DFT results

compound	space group	functional	remark	result
Mo$_{2}$NCl$_{8}$	P2/c	HSE	-	computed smallest valence-to-conduction band separation at the same k-point 1.45 eV
Sr$_{2}$RuO$_{4}$ (distrontium ruthenate)	I4$_{1}$/acd	HSE	-	computed smallest valence-to-conduction band separation at the same k-point 1.11 eV
CsLi$_{2}$(NH$_{2}$)$_{3}$	Cmcm	r2SCAN+rVV10	-	computed smallest valence-to-conduction band separation at the same k-point 2.78 eV
RaCo(SO$_{4}$)$_{2}$	P-1	HSE	-	computed smallest valence-to-conduction band separation at the same k-point 4.98 eV; computed energy gap including spin-orbit interaction 4.96 eV
C$_{11}$H$_{10}$Cl$_{2}$N$_{2}$NiO	P-1	HSE	-	computed smallest valence-to-conduction band separation at the same k-point 2.68 eV
RaTlBi	P3m1	HSE	-	computed smallest valence-to-conduction band separation at the same k-point 1.00 eV; computed energy gap including spin-orbit interaction 0.19 eV; computed direct band gap with SOC 0.28 eV
Sr3ThS7	Imm2	HSE	-	computed smallest valence-to-conduction band separation at the same k-point 2.56 eV; computed energy gap including spin-orbit interaction 2.53 eV; computed direct band gap with SOC 2.55 eV
Li$_{3}$DyHo$_{2}$Te$_{6}$	C2/m	r2SCAN+rVV10	4f levels left out	computed smallest valence-to-conduction band separation at the same k-point 1.89 eV; computed energy gap including spin-orbit interaction 0.94 eV; computed direct band gap with SOC 1.76 eV